Simulation summary

compound  space group  system  theory  result
Cu3Au-type Pt$_3$Sn  -  -  LDA  density of states within about 0.2 eV of the Fermi energy 0.312 states/eV per atom; ⟨v$_F$⟩ 3.058 10⁵ m/s
LaNi$_4$Ge$_2$(101) slab  I4/mcm, #140  thickness t = 13.1 Å  optPBE-vdW  density of states within about 0.2 eV of the Fermi energy 0.697 states/eV per atom